When a neutral sulfur-site vacancy (V_S) (site 4 of 7) in Ta3MoS7Se in R3m, No. 160 (36-atom cell, from the pure elements) is calculated with MACE-MPA-0 (machine-learned potential) (remark: doubtful: it includes the strain energy of another functional's geometry), the defect formation energy is 2.43 eV.